We ran ωB97M-V/C-PCM//B3LYP-D4 on the aqueous cleavage of the Si-F bond of Si(SiH3)3-F (a cluster model of silicon after a halogen's etch) by water (2 further explicit waters, in pure water, associative path) (remark: this method missed its lab check) and found that its Δ‡G at 25 °C (greatest increase from the reactants or any preceding local minimum) is 90.6 kJ mol⁻¹ and its log₁₀(k_TST/s⁻¹) per bond (pure H₂O, 25 °C) is -3.1.
We ran ωB97M-V/SMD//B3LYP-D4 on the aqueous cleavage of the Si-O bond of the silicon oxynitride cluster model Si(NH2)2(OH)-OSiH3 by HF with HCl (3 further explicit waters, etchant at 1 mol/L, its parts already together, an alternative to the lowest path found, associative path) (remark: this method missed its lab check) and found that its Δ‡G at 25 °C (greatest increase from the reactants or any preceding local minimum) is 40.0 kJ mol⁻¹.
We ran ωB97M-V/C-PCM//B3LYP-D4 on the aqueous-phase Ge–Ge cleavage reaction of Ge(OH)2F-GeH3 (a cluster model for Ge) with F⁻ (3 further explicit waters, etchant at 1 mol/L, an alternative to the lowest path found, associative path) (remark: this method missed its lab check; ωB97M-V's barriers for Ge and SiGe are far above those from measured etch rates) and found that its Δ‡G at 25 °C (greatest increase from the reactants or any preceding local minimum) is 127.2 kJ mol⁻¹.
We ran ωB97M-V/C-PCM//B3LYP-D4 on H3PO4-mediated Si–O bond scission in the SiO2 model cluster SiF3-OSi(OH)3 in water (1 further explicit water, etchant at 1 mol/L, associative path) (remark: this method missed its lab check) and found that its Δ‡G at 25 °C (greatest increase from the reactants or any preceding local minimum) is 47.3 kJ mol⁻¹ and its common logarithm of the transition-state theory (TST) rate per bond per second in 1 molar etchant at 25 °C is 4.5.
When the aqueous cleavage of the Ge-Si bond of Ge(OH)3-SiH3 (a cluster model of SiGe) by water (helped by H3PO4) (3 further explicit waters, etchant at 1 mol/L, an alternative to the lowest path found, associative path) is calculated with r2SCAN-D4/SMD//B3LYP-D4 (remark: this method missed its lab check; ωB97M-V's barriers for Ge and SiGe are far above those from measured etch rates), the Δ‡G at 25 °C (greatest increase from the reactants or any preceding local minimum) is 167.6 kJ mol⁻¹.
We ran r2SCAN-D4/SMD//B3LYP-D4 on the aqueous cleavage of the Si-O bond of the silicon oxynitride cluster model Si(NH2)(OH)2-OSiH3 by HF with HCl (3 further explicit waters, etchant at 1 mol/L, its parts already together, associative path) (remark: this method missed its lab check; probably overstates the barrier, as another protonated group would leave first) and found that its Δ‡G at 25 °C (greatest increase from the reactants or any preceding local minimum) is 42.9 kJ mol⁻¹ and its log10 of the Eyring rate constant per bond (s⁻¹) at 25 °C and 1 M preassociated etchant is 5.3.
When the aqueous cleavage of the Si-Si bond of SiF3-SiH2PH2 (a cluster model of phosphorus-doped silicon) by HF (3 further explicit waters, etchant at 1 mol/L, an alternative to the lowest path found, associative path) is calculated with DLPNO-CCSD(T)/CBS//B3LYP-D4 plus ωB97M-V/SMD solvation (remark: this method missed its lab check), the Δ‡G at 25 °C (greatest increase from the reactants or any preceding local minimum) is 124.1 kJ mol⁻¹.
When aq. HO2⁻ oxidation of SiH2(SiH3)-SiH3 (Si-Si bond, Si cluster model) (1 further explicit water, etchant at 1 mol/L, multistep oxidation) is calculated with PBE0-D3(BJ)/SMD//B3LYP-D4 (remark: this method missed its lab check; with so few waters the barrier may be far off), the Δ‡G at 25 °C (greatest increase from the reactants or any preceding local minimum) is 30.6 kJ mol⁻¹ and the common logarithm of the transition-state theory (TST) rate per bond per second in 1 molar etchant at 25 °C is 7.4.
We ran LC-ωPBE-D3(BJ)/SMD//B3LYP-D4 on the aqueous cleavage of the Si-O bond of Si(CH2CH2CF3)(OH)2-OSiH3 (a cluster model of a low-k film or a silane's monolayer) by acid hydrolysis with H3O⁺ (3 further explicit waters, etchant at 1 mol/L, associative path) (remark: this method missed its lab check; probably too high, as the hydronium must stay beside the bond) and found that its Δ‡G at 25 °C (greatest increase from the reactants or any preceding local minimum) is 97.9 kJ mol⁻¹ and its common logarithm of the transition-state theory (TST) rate per bond per second in 1 molar etchant at 25 °C is -4.4.
When the aqueous cleavage of the Ge-Si bond of GeH2-Si on an edge of a ten-atom cage cut from silicon and capped with H, as on a (100) face, with Si elsewhere (a cluster model of SiGe) by F⁻ (3 further explicit waters, etchant at 1 mol/L, direct path with no adduct) is calculated with r2SCAN-D4/SMD//B3LYP-D4 (remark: this method missed its lab check; ωB97M-V's barriers for Ge and SiGe are far above those from measured etch rates), the Δ‡G at 25 °C (greatest increase from the reactants or any preceding local minimum) is 155.5 kJ mol⁻¹ and the common logarithm of the transition-state theory (TST) rate per bond per second in 1 molar etchant at 25 °C is -14.4.
When the aqueous cleavage of the Si-C bond of SiF3-CH2NH2 (a cluster model of a low-k film, as made or after a plasma) by OH⁻ (3 further explicit waters, etchant at 1 mol/L, associative path) is calculated with PBE0-D3(BJ)/SMD//B3LYP-D4 (remark: this method missed its lab check), the Δ‡G at 25 °C (greatest increase from the reactants or any preceding local minimum) is 115.9 kJ mol⁻¹ and the common logarithm of the transition-state theory (TST) rate per bond per second in 1 molar etchant at 25 °C is -7.5.
When NH3-mediated Si–O bond scission in the SiO2 model cluster Si(OSiH3)3-OH in water (3 further explicit waters, etchant at 1 mol/L, an alternative to the lowest path found, associative path) is calculated with ωB97M-V/C-PCM//B3LYP-D4 (remark: this method missed its lab check), the Δ‡G at 25 °C (greatest increase from the reactants or any preceding local minimum) is 142.7 kJ mol⁻¹.
We ran PBE0-D3(BJ)/SMD//B3LYP-D4 on aq. HO2⁻ oxidation of Si(SiH3)(OH)2-SiH3 (Si-Si bond, Si cluster model) (1 further explicit water, etchant at 1 mol/L, an alternative to the lowest path found, multistep oxidation) (remark: this method missed its lab check; with so few waters the barrier may be far off) and found that its Δ‡G at 25 °C (greatest increase from the reactants or any preceding local minimum) is 34.2 kJ mol⁻¹.
We ran ωB97M-V/SMD//B3LYP-D4 on Si–Ge bond oxidation in SiF3-Ge(SiH3)3 (SiGe model cluster) by aqueous HO2⁻ (3 further explicit waters, etchant at 1 mol/L, multistep oxidation) (remark: this method missed its lab check; ωB97M-V's barriers for Ge and SiGe are far above those from measured etch rates) and found that its Δ‡G at 25 °C (greatest increase from the reactants or any preceding local minimum) is 39.7 kJ mol⁻¹ and its common logarithm of the transition-state theory (TST) rate per bond per second in 1 molar etchant at 25 °C is 5.8.
We ran r2SCAN-D4/SMD//B3LYP-D4 on B-N bond hydrolysis of B(NH2)(OH)-NHB(NH2)2 (BN cluster model) in water (3 further explicit waters, in pure water, an alternative to the lowest path found, associative path) (remark: this method missed its lab check) and found that its Δ‡G at 25 °C (greatest increase from the reactants or any preceding local minimum) is 75.7 kJ mol⁻¹.
We ran LC-ωPBE-D3(BJ)/SMD//B3LYP-D4 on Si-Si cleavage by OH⁻(aq) in SiGe modeled as the Si(OH)3-Si(SiH3)(GeH3)2 cluster (3 further explicit waters, etchant at 1 mol/L, associative path) (remark: this method missed its lab check) and found that its Δ‡G at 25 °C (greatest increase from the reactants or any preceding local minimum) is 54.4 kJ mol⁻¹ and its common logarithm of the transition-state theory (TST) rate per bond per second in 1 molar etchant at 25 °C is 3.3.
We ran PBE0-D3(BJ)/SMD//B3LYP-D4 on the aqueous cleavage of the Si-Si bond of SiH-Si at a corner of a ten-atom cage cut from silicon and capped with H, as on a (111) face (a cluster model of silicon) by water (helped by NH3) (3 further explicit waters, etchant at 1 mol/L, direct path with no adduct) (remark: this method missed its lab check) and found that its Δ‡G at 25 °C (greatest increase from the reactants or any preceding local minimum) is 83.4 kJ mol⁻¹ and its common logarithm of the transition-state theory (TST) rate per bond per second in 1 molar etchant at 25 °C is -1.8.
We ran PBE0-D3(BJ)/SMD//B3LYP-D4 on Si–O bond cleavage in SiF3-OSiH3 (a cluster model of SiO2) by OH⁻ in aqueous solution (1 further explicit water, etchant at 1 mol/L, associative path) (remark: this method missed its lab check; with so few waters the barrier may be far off) and found that its Δ‡G at 25 °C (greatest increase from the reactants or any preceding local minimum) is 78.9 kJ mol⁻¹ and its common logarithm of the transition-state theory (TST) rate per bond per second in 1 molar etchant at 25 °C is -1.0.
When NH3-assisted hydrolysis of the Ge–Si bond in the SiGe cluster model GeH(SiH3)(OH)-SiH3 in aqueous solution (3 further explicit waters, etchant at 1 mol/L, an alternative to the lowest path found, direct path with no adduct) is calculated with r2SCAN-D4/SMD//B3LYP-D4 (remark: this method missed its lab check; ωB97M-V's barriers for Ge and SiGe are far above those from measured etch rates), the Δ‡G at 25 °C (greatest increase from the reactants or any preceding local minimum) is 117.5 kJ mol⁻¹.
We ran PBE0-D3(BJ)/SMD//B3LYP-D4 on W–O bond cleavage in WO2(OH)-OWO2OH (a cluster model of WO3) by HF2⁻ in aqueous solution (1 further explicit water, etchant at 1 mol/L, an alternative to the lowest path found, direct path with no adduct) (remark: this method missed its lab check; the metal has fewer neighbors than in many solids, so may react far more easily than its film; the metal may hold too few waters; with so few waters the barrier may be far off; ωB97M-V's barriers on metals are below measured ones; forms with a further bridge, which can be much lower, were left out) and found that its Δ‡G at 25 °C (greatest increase from the reactants or any preceding local minimum) is 22.6 kJ mol⁻¹.
When the silicon nitride wet-etch step in which aqueous H3O⁺ breaks the Si-N bond of the model cluster Si(NH2)2(OH)-NHSiH3 by acid hydrolysis (2 further explicit waters, etchant at 1 mol/L, an alternative to the lowest path found, associative path) is calculated with ωB97M-V/C-PCM//B3LYP-D4 (remark: this method missed its lab check; the vibrations don't confirm a saddle; ωB97M-V's Si-N barriers are far below those from measured etch rates), the Δ‡G at 25 °C (greatest increase from the reactants or any preceding local minimum) is 75.9 kJ mol⁻¹.
We ran LC-ωPBE-D3(BJ)/SMD//B3LYP-D4 on Ge–Si bond oxidation in Ge(SiH3)F2-SiH3 (SiGe model cluster) by aqueous HO2⁻ (3 further explicit waters, etchant at 1 mol/L, a third alternative to the lowest path found, multistep oxidation) (remark: this method missed its lab check; rough, as a constrained structure stands in for a saddle; ωB97M-V's barriers for Ge and SiGe are far above those from measured etch rates) and found that its Δ‡G at 25 °C (greatest increase from the reactants or any preceding local minimum) is 78.9 kJ mol⁻¹.
We ran LC-ωPBE-D3(BJ)/SMD//B3LYP-D4 on V–O bond cleavage in VO(OH)2-OVO(OH)2 (a cluster model of V2O5) by HF2⁻ in aqueous solution (3 further explicit waters, etchant at 1 mol/L, a path on which the metal first binds the new group) (remark: this method missed its lab check; the metal has fewer neighbors than in many solids, so may react far more easily than its film; the metal may hold too few waters; ωB97M-V's barriers on metals are below measured ones; forms with a further bridge, which can be much lower, were left out) and found that its Δ‡G at 25 °C (greatest increase from the reactants or any preceding local minimum) is 35.9 kJ mol⁻¹ and its common logarithm of the transition-state theory (TST) rate per bond per second in 1 molar etchant at 25 °C is 6.5.
We ran LC-ωPBE-D3(BJ)/SMD//B3LYP-D4 on the aqueous cleavage of the Si-C bond of Si(OH)F2-CH3 (a cluster model of a low-k organosilicate) by two HF (3 further explicit waters, etchant at 1 mol/L, its parts already together, a second alternative to the lowest path found, associative path) (remark: this method missed its lab check) and found that its Δ‡G at 25 °C (greatest increase from the reactants or any preceding local minimum) is 151.2 kJ mol⁻¹.